Computed values

Ti2AlB2 (space group Cmmm) by r2SCAN -> net magnetic moment 0.0 μB per atom
LuSbO4 (space group P2/c) by r2SCANh -> net magnetic moment 0.0 μB per atom
P2O5 (phosphorus pentoxide) (space group P21, no. 4) by r2SCAN+rVV10 -> net magnetic moment 0.0 μB per atom
NdBO3 (space group P-1) by PBE0 (remark: 4f moments left out) -> net magnetic moment 0.0 μB per atom
AlNi2Si (space group Fm-3m, no. 225) by r2SCAN -> net magnetic moment 0.0 μB per atom
LaRh5 (space group P6/mmm, no. 191) by r2SCAN -> net magnetic moment 0.0 μB per atom
Cs2F6Th (space group Fm-3m, no. 225) by r2SCAN -> net magnetic moment 0.0 μB per atom
Be2Eu2Si4Y (space group P-3m1, no. 164) by r2SCAN -> net magnetic moment 1.6 μB per atom
CaCdNaPt2 (space group Pmmm, no. 47) by r2SCAN -> net magnetic moment 0.0 μB per atom
AgBiTe2 (silver bismuth telluride) (space group R-3m, no. 166) by HSEsol -> net magnetic moment 0.0 μB per atom
Y2Mo2Co15 (space group R-3m) by r2SCAN -> net magnetic moment 1.3 μB per atom
BiTeBr (bismuth tellurobromide) (space group P3m1, no. 156) by HSE06+D3 -> net magnetic moment 0.0 μB per atom
Co3Pt (space group Pmm2, no. 25) by r2SCAN -> net magnetic moment 1.5 μB per atom
MnO6PoSr2 (space group P21/c, no. 14) by r2SCAN+U -> net magnetic moment 0.0 μB per atom
MnFeP (space group Pm) by r2SCAN -> net magnetic moment 0.0 μB per atom
LiSmSe2 (space group R-3m) by PBE (remark: 4f moments left out) -> net magnetic moment 0.0 μB per atom